Simulation summary

We ran hybrid DFT (HSE06) on SnCu3Ca2 (R-3m) (same cell size and shape as Ca2Pt3Sn) and found that its electronic DOS in a window of about ±0.2 eV centered on the Fermi energy is 0.382 states/eV per atom.
When PdFe4Cr (F-43m) is calculated with r²SCAN+SOC, the electronic DOS in a window of about ±0.2 eV centered on the Fermi energy is 0.656 states/eV per atom, the highest spin moment of any atom is 3.464 μ_B and the magnitude of the largest atomic orbital magnetic moment is 0.047 μ_B.
When AlCu2Si2 (P-3m1) is calculated with r²SCAN+rVV10, the electronic DOS in a window of about ±0.2 eV centered on the Fermi energy is 0.332 states/eV per atom.
When D019 InTi3 (P63/mmc) is calculated with r²SCAN-L, the electronic DOS in a window of about ±0.2 eV centered on the Fermi energy is 0.915 states/eV per atom.
When Ta5MoSi2 (P-4m2) is calculated with HSE12s+SOC, the electronic DOS in a window of about ±0.2 eV centered on the Fermi energy is 0.747 states/eV per atom.
We ran DFT-PBEsol on MoPd4 (R-3m) and found that its electronic DOS in a window of about ±0.2 eV centered on the Fermi energy is 1.277 states/eV per atom.
When SrCuZnGa2 (I-4m2) is calculated with DFT-PBEsol, the electronic DOS in a window of about ±0.2 eV centered on the Fermi energy is 0.448 states/eV per atom, the polarization-averaged intraband plasma energy is 5.861 eV, the ωp (basal plane) is 5.655 eV, the ωp ∥ c is 6.254 eV, the (ρλ)_avg over directions is 11.22 10⁻¹⁶ Ω m² and the in-plane ρ0 × λ (⊥ c) is 11.06 10⁻¹⁶ Ω m².
When MoW3 (Pm-3n) is calculated with DFT (LDA), the electronic DOS in a window of about ±0.2 eV centered on the Fermi energy is 0.362 states/eV per atom.